DFT results

SiH<sub>3</sub>CH<sub>3</sub>(ads) → SiH<sub>2</sub>CH<sub>3</sub>(ads) + H(ads) on Si-terminated tetragonal MoSi<sub>2</sub>(112) was studied in optB88-vdW//rev-vdW-DF2 (remark: not checked against measurements), where its reaction energy (each species adsorbed separately) equals -1.06 eV.
the fcc Rh(111)/Rh(111) interface with 12.4 × 10¹⁴ N atoms/cm² between the two sides (written from bottom to top, close-packed rows parallel, upper lead a twin of the lower) was studied in DFT-PBEsol (remark: the same calculation in r2SCAN missed its lab check; an idealized interface), where its work of separation (at the weakest cut) equals 2.06 J/m².
A Ga atom (bonded to 4 O; 3.44 Å from the defect) at an O vacancy (charge 0; the missing O was bonded to 2 In and 1 Ga; nearest metals Ga at 1.5 Å, In at 1.8 Å, In at 2.4 Å, Zn at 3.2 Å and Zn at 3.2 Å) in amorphous InGaZnO4 (cooled at 3 K/ps) was studied in HSE06 on r²SCAN geometries (remark: such values missed their lab check; a learned potential made the glass; the sign means little, as η is near 1), where its quadrupole coupling C_Q of ⁷¹Ga equals 15.9 MHz.
the reaction HF* + O* → OH* + F* on Mo(321) was studied in rev-vdW-DF2, where its F-H distance in the transition state (breaking bond) equals 1.10 Å, its H-O distance in the transition state (forming bond) equals 1.30 Å, its magnitude of the transition state's imaginary frequency (rigid slab) equals 184 cm-1, its net Bader charge on the adsorbate in the transition state equals -1.26 e and its zero-point correction to the forward barrier equals -0.02 eV.
Within rev-vdW-DF2 on r²SCAN+rVV10 geometries, single Pb atom on unsupported 1H-phase WSe<sub>2</sub> monolayer with one W atom removed (remark: the same calculation in r2SCAN+rVV10 missed its lab check) is found to have a binding energy (at its deepest site, against the free atom, positive if bound) of 3.11 eV, an energy relative to the free atom (at the transition state for passing through) of -1.73 eV, an energy relative to an adatom on the pristine sheet (at its deepest site) of -2.17 eV and an energy relative to an adatom on the pristine sheet (at the transition state for passing through) of -0.78 eV.
Within DFT-HSE06, monoclinic (P21/c) Hf0.5Zr0.5O2 with Mg on 9.38% of the cation sites and compensating vacancies on 4.69% of the O sites (stress-free, one quasi-random Zr15Hf14Mg3O61 cell) (remark: not checked against measurements) is found to have a calculated band gap (counting any defect levels) of 5.28 eV.
Within rev-vdW-DF2, an adlayer of CH3C on Al-terminated Al3Ta(110) (1.4 nm² cell) is found to have a work function (0.7 per nm²) of 4.04 eV, a mean Bader charge per adsorbate (0.7 per nm²) of -1.77 e, a work function (2.9 per nm²) of 4.04 eV, a mean Bader charge per adsorbate (2.9 per nm²) of -1.77 e, a work function (4.3 per nm²) of 3.96 eV and a mean Bader charge per adsorbate (4.3 per nm²) of -1.78 e.
Ru(acac)(CO) adsorbed on Al-terminated RuAl(100) (acac: acetylacetonate) was studied in rev-vdW-DF2 (remark: this method missed its lab check), where its formation energy (against Ru(s), CH4(g), H2O(g) and H2(g)) equals 4.42 eV.
a free pair of neutral fluorine and zirconium atoms (lowest potential curve found, separated-atom asymptote set to zero) was studied in scalar-relativistic Hartree-Fock (remark: not checked against measurements), where its interaction energy (0.15 Å apart) equals 11796.2 eV, its interaction energy (0.2 Å apart) equals 6937.9 eV, its interaction energy (0.25 Å apart) equals 4367.0 eV, its interaction energy (0.3 Å apart) equals 2858.8 eV, its interaction energy (0.35 Å apart) equals 1944.3 eV and its interaction energy (0.4 Å apart) equals 1372.4 eV.
Within DFT-PBEsol, tetragonal lanthanum platinum borocarbide in I4/mmm (geometry optimized at the r²SCAN level) is found to have a product ρλ of resistivity and mean free path (constant mean free path, along a) of 13.9 ×10⁻¹⁶ Ω m², a product ρλ of resistivity and mean free path (constant mean free path, along c) of 10.8 ×10⁻¹⁶ Ω m² and a product ρλ of resistivity and mean free path (constant mean free path, from the conductivity's mean over directions) of 12.7 ×10⁻¹⁶ Ω m².
V_O in amorphous In-Ga-Zn-O (In:Ga:Zn = 2:3:1 at. ratio) (averaged over samples) was studied in HISS + transition-state theory with r²SCAN prefactors (remark: a learned potential made the glass; not checked against measurements), where its log10 of the defect's diffusivity in cm²/s (charge +2, at 100 °C) equals -23.0, its log10 of the defect's diffusivity in cm²/s (charge +2, at 200 °C) equals -18.4, its log10 of the defect's diffusivity in cm²/s (charge +2, at 300 °C) equals -15.3 and its log10 of the defect's diffusivity in cm²/s (charge +2, at 400 °C) equals -13.2.
Within HSE06 on r²SCAN geometries, an In atom (with a share of the trapped electrons; neighbours O at 2.12, 2.16 and 2.32 Å; nearest metal In at 2.82 Å; 2.87 Å from the defect) at interstitial H (charge -1; as a hydroxyl; nearest metals In at 2.4 Å, In at 2.6 Å, In at 2.6 Å, In at 2.9 Å and In at 3.0 Å) in amorphous In-Zn oxide (In:Zn = 5:1) (remark: such values missed their lab check, which had only other elements; a learned potential made the glass; it may ionize in a larger cell; metals trap two of the electrons, and in HSE06 such forms are almost never as stable as charge +1; includes a lasting rearrangement of the glass) is found to have a quadrupole coupling C_Q of ¹¹⁵In of -433 MHz and a field-gradient asymmetry η of 0.87.
An O atom (bonded to C, and to 2 Ru of the surface) of intact adsorbed benzaldehyde on adsorbate-free Ru (0001) facet (adsorbate coverage of 0.99 per nm²) was studied in PBEsol ΔSCF on r²SCAN+rVV10 geometries (remark: its lab check passed, but had no case like this), where its core-level O 1s binding energy (from the Fermi level, calibrated to one measured line) equals 530.74 eV.
the gas-phase dissociation SnF4(SMe2) → SnF3(SMe2) + F was studied in r²SCAN-D4//ωB97X-D3(BJ) (remark: not checked against measurements), where its bond dissociation energy at 0 K equals 4.62 eV.
Within r²SCAN ΔSCF on r²SCAN+rVV10 geometries, a C atom (bonded to H and 2 C, and to Ta of the surface; C-C 1.40 to 1.43 Å, C-surface Ta 2.74 Å) of intact adsorbed aniline on bare cubic TaN(100), distorted (coverage 0.65 per nm²) (remark: not checked against measurements; the thin slab distorts; the surface is metastable, as it has a lower form; the slab is probably too thin, so it may be 0.4 eV off) is found to have a core-level C 1s binding-energy shift (relative to C bonded to H and 2 C in gaseous aniline, 1.39 and 1.39 Å from its heavy neighbours, after adding the adsorbate-free surface's work function) of -1.81 eV, an initial-state part of the C 1s shift (relative to C bonded to H and 2 C in gaseous aniline, 1.39 and 1.39 Å from its heavy neighbours, after adding the adsorbate-free surface's work function) of 1.06 eV and a final-state (screening) part of the C 1s shift (relative to C bonded to H and 2 C in gaseous aniline, 1.39 and 1.39 Å from its heavy neighbours, after adding the adsorbate-free surface's work function) of -2.87 eV.
the gas-phase dissociative electron attachment e⁻ + ZrCl3(OtBu) → ZrCl3 + OtBu⁻ was studied in PBE0-D3(BJ)//ωB97X-D3(BJ) (remark: not checked against measurements), where its thermochemical threshold energy at 0 K equals 3.36 eV.